Calculated properties

NaCe5S8 (I-4, tetragonal) was studied in r2SCAN meta-GGA, where its mean atomic volume equals 23.1 Å³ per atom.
Within r²SCAN+U, CoSb(PO4)2 (P-1) is found to have a mean atomic volume of 12.4 Å³ per atom.
Ra4AcMn3O12 (R-3m, rhombohedral) was studied in r²SCAN+U, where its mean atomic volume equals 15.5 Å³ per atom.
Within r²SCAN+U, Co2Ti3Nb(PO4)6 (R3, rhombohedral) is found to have a mean atomic volume of 12.4 Å³ per atom.